r²SCAN+D3(BJ) run on C₆H₁₄AgN₄O₁₂ (No. 2), under biaxial strain of +2% in the (001) plane finished: maximum distance from Ag to its first-shell neighbors = 2.193 Å, strain perpendicular to the (001) plane = -1.503 %
r²SCAN run on Pd₄Ag₅ (No. 71), under biaxial strain of +3% in the (100) plane finished: maximum distance from Ag to its first-shell neighbors = 2.998 Å, strain perpendicular to the (100) plane = -2.415 %
r²SCAN run on Ru₂CoAgAl₆ (No. 38), at 20 GPa finished: maximum distance from Ag to its first-shell neighbors = 3.010 Å, volume change = -9.339 %
r²SCAN run on wurtzite-stannite Ag₂HgSnSe₄, uniaxial [010] strain of +2% finished: maximum distance from Ag to its first-shell neighbors = 2.688 Å, mean lateral strain ε_lat = -0.734 %
r²SCAN run on Y₂CuAgSe₄ (No. 6), under biaxial strain of -2.4% in the (001) plane finished: maximum distance from Ag to its first-shell neighbors = 2.647 Å, strain perpendicular to the (001) plane = 2.215 %
HSE06+D3 run on C₂H₃AgClN (No. 11), at 4.5 GPa finished: maximum distance from Ag to its first-shell neighbors = 2.030 Å, volume change = -20.00 %
PBEsol run on CsNpAgS₃ (No. 63), under biaxial strain of +3.6% in the (001) plane finished: maximum distance from Ag to its first-shell neighbors = 2.548 Å, strain perpendicular to the (001) plane = -0.767 %
r²SCAN run on PbAg₂GeO₄ (No. 23), at 16 GPa finished: maximum distance from Ag to its first-shell neighbors = 2.227 Å, volume change = -12.15 %
r²SCAN run on Ag₉Cu (No. 12), uniaxial [001] strain of +1% finished: maximum distance from Ag to its first-shell neighbors = 3.060 Å, mean lateral strain ε_lat = -0.376 %